DFT results

With r²SCAN+rVV10 shifted to the HSE06 gap, we obtain for BaAu2GeSeS3 in P1, no. 1 a refractive index at 589 nm for light polarized at 48° to b of 2.70, a refractive index at 589 nm at 64° to the c axis of 2.84 and a principal refractive index at 589 nm (21° from a) of 2.90.
Calculations on SrLa2GeN4 in Cmcm with r²SCAN shifted to the HSE06 gap yield a refractive index for 589 nm light polarised parallel to the a-axis of 2.89, a n_b(589 nm) of 2.83 and a refractive index at 589 nm for light polarized along c of 2.72.